{"compound": "SbS2", "space_group": "C2/m", "system": "(3 1 0) face, top layer S, then Sb, from the bulk band edges", "method": "HSE", "electron affinity χ [eV]": 4.29}